DFT results

Task: estimate the PBE+U result for Ta3VO10 in Pm (remark: doubtful).
Answer: effective mass of electrons 2.15 m_e

Q: What does PBEsol give for LaYGa2O6 in P4/mmm?
A: The effective mass of electrons is 0.52 m_e.